{"compound": "(010) orthorhombic Co1 Fe1 surface", "space_group": "No. 74", "system": "4.0 Å thick layer", "method": "PET-OMat-S (machine-learned potential)", "γ_surf [J/m^2]": 2.3}
{"compound": "O2 Zr1", "system": "(100)-oriented slab, ca. 10 Å thick", "method": "HSE06@PBE", "VBM depth below vacuum [eV]": 8.5}
{"compound": "hexagonal Si1 Ta1", "space_group": "No. 194", "method": "LDA", "remark": "doubtful", "average Fermi velocity [10⁵ m/s]": 3.855}
{"compound": "PdCdO3", "space_group": "Cc", "method": "PBEsol", "remark": "doubtful", "formation enthalpy [eV per atom]": -0.5}
{"compound": "Bi1 Ga1", "system": "(110)-oriented slab, t ≈ 11 Å, outermost Bi atoms replaced with Sb", "method": "PBE+D3(BJ)", "remark": "doubtful: so small a gap may close between the k-points", "calculated Eg [eV]": 0.0}
{"compound": "(11-20) trigonal Al1 B2 Ga1 N4 surface", "space_group": "No. 156", "system": "5.7 Å thick layer", "method": "AM05", "remark": "doubtful: it includes the strain energy of another functional's geometry", "γ_surf [J/m^2]": 0.8}
{"compound": "NbW", "space_group": "P21/m", "method": "PET-MAD-S 1.6 (machine-learned potential)", "formation enthalpy [eV per atom]": 0.0}
{"compound": "(001) monoclinic HfO2 surface", "space_group": "No. 14", "system": "7.8 Å thick layer", "method": "PBEsol", "γ_surf [J/m^2]": 1.6}
{"compound": "(11-20) rhombohedral Al1 N2 Nb1 surface", "space_group": "No. 166", "system": "5.7 Å thick layer", "method": "LDA", "mean distance to the closest neighbouring atom [Å]": 1.968, "extent of the slab's atomic coordinates along the surface normal [Å]": 4.260, "minimum nearest-neighbour distance [Å]": 1.886}
{"compound": "Zn2SO", "space_group": "Cm", "system": "(010) surface, 10.4 Å film", "method": "PBEsol", "VBM depth below vacuum [eV]": 6.2}
{"compound": "monoclinic Hf1 Pt1 S4", "space_group": "No. 10", "system": "2D form, thickness of 2 layers", "method": "PBE+D3(BJ)", "remark": "doubtful: the cells may differ in a second way, such as a distortion that only some of them made, so their differences needn't come from the stated change", "calculated Eg [eV]": 1.0}
{"compound": "wurtzite MgO", "space_group": "P63mc", "system": "(10-10) surface, 11.4 Å film", "method": "HSE06", "calculated Eg [eV]": 4.4, "expt.": "bulk MgO (Fm-3m): band gap = 7.6 eV"}
{"compound": "cubic Mg4 S1 Se3", "space_group": "No. 221", "method": "PET-OMat-S (machine-learned potential)", "formation enthalpy [eV per atom]": -1.3}
{"compound": "(001) orthorhombic Mo1 W2 surface", "space_group": "No. 69", "system": "20.0 Å thick layer", "method": "r²SCAN", "WF [eV]": 4.8}
{"compound": "(0001) rhombohedral Mo2 Nb2 W1 surface", "space_group": "No. 166", "system": "13.8 Å thick layer", "method": "optB86b-vdW", "WF [eV]": 4.1}
{"compound": "monoclinic Mo1 S4 Se2 W2", "space_group": "No. 8", "method": "r2SCAN+D3(BJ)", "V/N [Å³/atom]": 19}
{"compound": "(11-20) WC-type TaN surface", "system": "7.3 Å thick layer", "method": "revPBE", "remark": "doubtful: it includes the strain energy of another functional's geometry", "γ_surf [J/m^2]": 2.9}
{"compound": "tetragonal O4 Si1 Sn1", "space_group": "No. 109", "method": "HSE06@PBE", "calculated Eg [eV]": 4.3}
{"compound": "hexagonal Mo2 Nb1 S8 Ta1", "space_group": "No. 187", "system": "neutral Ta_{Mo}, supercell size: 36 atoms", "method": "PBE+D3(BJ)", "avg. 1NN radial relaxation around the defect (+ outward, − inward) [Å]": 0.034, "largest displacement magnitude among host-lattice atoms [Å]": 0.037}
{"compound": "rhombohedral Ga1 S1", "space_group": "No. 166", "system": "2D form, thickness of 2 layers", "method": "PET-OMAD-S+D3(BJ) (machine-learned potential)", "cleaving energy [J/m^2]": 0.5}
{"compound": "trigonal Ge1 Sb1 Sc1 Sn1 Te5", "space_group": "No. 156", "method": "rVV10", "bulk modulus B [GPa]": 40}
{"compound": "monoclinic Ge1 N2 O1 Si1", "space_group": "No. 9", "system": "Al_{Ge}, dopant: Al, 25%", "method": "LDA", "cell parameter a [Å]": 9.177, "cell length b [Å]": 5.631, "c-axis length [Å]": 4.991, "average distance from the dopant site to its 4 nearest neighbors [Å]": 1.815, "relative change in mean atomic volume [%]": 1.711}
{"compound": "monoclinic Al1 Ga2 Sb3", "space_group": "No. 6", "system": "neutral Vac_{Al} (site 2 of 2), 24-atom simulation cell, with respect to the elemental phases", "method": "PET-MAD-S 1.6 (machine-learned potential)", "E_f [eV]": 2.5}
{"compound": "trigonal Mo2 S8 Ta1 W1", "space_group": "No. 156", "method": "r2SCAN+rVV10", "mean density of states in a window of roughly ±0.4 eV centred on EF [states/eV per atom]": 0.177}
{"compound": "(100) tetragonal O6 Sn1 Sr2 Ti1 surface", "space_group": "No. 87", "system": "5.6 Å thick layer", "method": "PBEsol", "γ_surf [J/m^2]": 1.0}
{"compound": "Hg4ZnTe5", "space_group": "R3m", "system": "(11-20) surface, 4.5 Å film", "method": "PBEsol", "VBM depth below vacuum [eV]": 5.1}
{"compound": "tetragonal Mo1 O6 W1", "space_group": "No. 129", "system": "neutral Vac_{O} (next to 1 W), supercell size: 32 atoms", "method": "HSEsol", "remark": "doubtful: the moment doesn't fit the electron count, so bands are partly filled on this k-mesh", "calculated max. energy gap near EF [eV]": 1.163, "calculated highest occupied to lowest unoccupied eigenvalue gap [eV]": 0.000, "net spin magnetic moment per cell [μ_B]": 1, "maximum site-projected spin moment [μ_B]": 0.203}
{"compound": "tetragonal Hf1 N2 Zr1", "space_group": "No. 123", "system": "O_{N} (next to 2 Hf and 4 Zr), biaxial ε∥ = +1% on (001), doping level 1/16", "method": "r²SCAN", "remark": "doubtful: it includes the strain energy of another functional's geometry", "substitution energy E_sub [eV]": -1.3}
{"compound": "TiMg", "space_group": "Pm-3m", "method": "EAM (force field)", "V/N [Å³/atom]": 20}
{"compound": "SnPtS4", "space_group": "Imma", "method": "PBE", "calculated Eg [eV]": 0.8}
{"compound": "WHfMoReSe8", "space_group": "Pmm2", "method": "PBE+D3(BJ)", "remark": "doubtful", "maximum site-projected spin moment [μ_B]": 0.157}
{"compound": "trigonal As1 Ga1 In1 P1", "space_group": "No. 156", "system": "Zn_{In}, on 1 of 9 sublattice sites", "method": "PBEsol+D3(BJ)", "remark": "doubtful: it includes the strain energy of another functional's geometry", "substitution energy E_sub [eV]": 0.6}